## gaseous SnMe3(OSiH3)⁺, doublet, cation of: trimethyl(siloxo)tin
ωB97X-D3(BJ) results
vibrational zero-point energy: 3.702 eV

## single N-for-O substitution in amorphous-phase InGaZnO4, at an O site originally bonded to Ga at 1.88 Å, Zn at 2.06 Å, Ga at 2.15 Å, In at 2.18 Å, Fermi level at the conduction band minimum, against ½N2 and ½O2
r2SCAN meta-GGA results
remark: a learned potential made the glass; not checked against measurements, and a related check on crystals missed; a single hole may be bound too weakly; one site in one model; may include the glass's own relaxation
ΔE_f (charge 0): 4.46 eV

## CuAu-ordered Ga0.5Al0.5As (P-4m2), Sb_Al center, an ordered alloy
HSE06 hybrid DFT results
most positive stable charge state: 2 e
lower end of the stable charge-state range: 0.00 e

## Cu2O(100) with bridging OH at an areal density of 5.6/nm², standing in for copper's native oxide, reaction O-H* + Hf(NMe2)4 → O-Hf(NMe2)3* + HNMe2 (Hf(NMe2)4 = tetrakis(dimethylamido)hafnium) at a full inhibitor layer of acetylacetone (enol) (bound by Hacac + OH* → C5H7O2* + H2O; 2.8 per nm²), 1.43 nm² cell, gas at 10 Pa
transition-state theory on optB88-vdW//r2SCAN+rVV10 results
remark: not checked against measurements; with estimated vibrations
Arrhenius activation energy of the surface reaction starting from the adsorbed state at 250 °C: 2.42 eV
log10 of the forward rate constant from the adsorbed state (s⁻¹) at 250 °C: -13.4
log10 of the backward rate constant (s⁻¹) at 250 °C: 5.5
log10 of the fraction of impinging molecules that react at 250 °C: -25.9

## MoO adsorbed on Mo(111)
r2SCAN+rVV10//rev-vdW-DF2 results
remark: the same calculation in rev-vdW-DF2 missed its lab check
ΔE_f (vs. Mo(s), H2O(g), H2(g)): -1.36 eV

## an isolated pair of neutral Na and Bi atoms, lowest electronic state found, head-on collision, by centre-of-mass energy
scalar-relativistic r2SCAN results
remark: not checked against measurements
distance of closest approach at 300 eV: 0.798 angstrom
distance of closest approach at 1000 eV: 0.556 angstrom
distance of closest approach at 3000 eV: 0.3829 angstrom

## CaZrO3 perovskite, (110) film at 0% biaxial strain, space group P-1
r2SCAN+rVV10 results
remark: not checked against measurements
E(strained) − E(stress-free): 10.6 meV per formula unit
mean of the two in-plane principal stresses (tension taken as positive): -0.3 GPa

## amorphous Ta2O5 with 4.7 OH/nm², reaction O-H* + Hf(NMe2)4 → O-Hf(NMe2)3* + HNMe2 (Hf(NMe2)4 = tetrakis(dimethylamido)hafnium) at a full inhibitor layer of trimethoxy(propyl)silane (bound by Si(nPr)(OMe)3 + H* → SiC5H13O2* + CH4O; 1.6 per nm²), less one molecule per cell,, 1.27 nm² cell, gas at 10 Pa
transition-state theory on ωB97M-V//r2SCAN+rVV10 results
remark: not checked against measurements; a higher saddle may lie on the way; an unconfirmed saddle; one patch of a glass that a learned potential made; the slab has a lower form; with estimated vibrations
common logarithm of the net per-site reaction rate in s⁻¹ at 150 °C, competition from other reactions ignored: 4.1
common logarithm of the net per-site reaction rate in s⁻¹ at 250 °C, competition from other reactions ignored: 3.4
common logarithm of the net per-site reaction rate in s⁻¹ at 350 °C, competition from other reactions ignored: 1.9

## Ir(111)/wz-Al0.67Sc0.33N(0001)/Ir(111) heterostructure under short-circuit conditions, 8 cation planes thick, ordered alloy with zigzag chains of the rarer cation, fcc Ir strained to fit the film, abrupt single-domain model
self-consistent HSE06 on r2SCAN+rVV10 geometries results
remark: the same calculation in HSE06 missed its lab check; a hybrid is unreliable in the metal
electron Schottky barrier height with polarization pointing away from the interface: 2.17 eV
n-type Schottky barrier with polarisation pointing towards the interface: 2.55 eV
hole barrier height for polarization directed away from the interface: 2.06 eV
hole barrier Φ_h at the interface with positive bound polarization charge: 1.69 eV

## Si–Si bond cleavage in the silicon cluster model Si(SiH3)F2-SiH3 by HF and H3O⁺ in aqueous solution, 3 further explicit waters, etchant at 1 mol/L, its parts already together, an alternative to the lowest path found, direct path with no adduct
r2SCAN-D4/SMD//B3LYP-D4 results
remark: this method missed its lab check
Δ‡G at 25 °C (greatest increase from the reactants or any preceding local minimum): 115.8 kJ/mol

## glassy Si2N2O, reaction Si-N + H2O → Si-OH + H-N of one molecule with one Si-N bond, at one 1.79 Å bond picked for a low transition state, with the attacked Si bonded to 4 N, and the leaving N to 3 Si at angles of 93° and 156° to the bond
r2SCAN+rVV10 results
remark: not checked against measurements; a learned potential made the glass
energy of the pre-reaction complex relative to the gas-phase molecule and the bare glass: -0.47 eV

## AlN(10-10) (clean surface), surface N atom (bonded to 3 Al, and to Si of the adsorbate; 0.2 Å above the adsorbate-free surface's top heavy atom) beside reacted SiMe2(NMe2)2 (split into C4H12NSi (on Al and N) and C2H6N (on Al)), coverage 1.08 per nm²
r2SCAN+rVV10 results
remark: other products may be lower
minimum N–Al bond length: 1.94 angstrom
longest N-Al bond distance: 1.96 angstrom
N–Si bond length to the adsorbate: 1.76 angstrom

## ZrIrSn (P-62c), r2SCAN structure
PBEsol + Boltzmann transport with a constant mean free path results
remark: the same calculation in r2SCAN missed its lab check; so anisotropic that a polycrystal's value can lie far from the mean
ordinary Hall coefficient for B ∥ a and ω_cτ ≪ 1 at 295 K (R_H < 0 for electrons): -9.62 ×10⁻¹⁰ m³/C
low-field ordinary R_H (295 K, H ∥ c): -13.6 ×10⁻¹⁰ m³/C
directionally averaged low-field Hall coefficient R_0 at T = 295 K: -10.9 ×10⁻¹⁰ m³/C

## scandium trialuminide (Pm-3m), Ga_Al center, rich limits set by the pure elements or spontaneous vacancies, ignoring other compounds
PBEsol on r2SCAN geometries results
remark: not checked against measurements
solution energy of Ga under Al-rich conditions, relative to bulk Ga: -0.12 eV
solution energy of Ga under Sc-rich conditions, relative to bulk Ga: -0.75 eV

## amorphous SiO2, reaction Si-O + H2S → Si-SH + H-O of one molecule with one Si-O bond, at one 1.63 Å bond picked for a low transition state, with the attacked Si bonded to 4 O, and the leaving O to 2 Si at an angle of 117° to the bond
PBE0-D3(BJ) on r2SCAN+rVV10 geometries results
remark: a learned potential made the glass
calculated HOMO–LUMO gap at Γ of the initial molecule-free cell: 8.30 eV
calculated E_g(Γ) of the cell in the reactant complex: 6.19 eV
calculated Γ-point band gap of the cell at the transition state: 7.03 eV
calculated E_g(Γ) of the product cell: 6.25 eV

## an adatom of Cl on free-standing monolayer h-BN
HSE06 hybrid DFT results
charge state with the lowest formation energy at midgap E_F: -1 e
maximum stable charge state: 0.00 e
lowest accessible stable charge state q: -1 e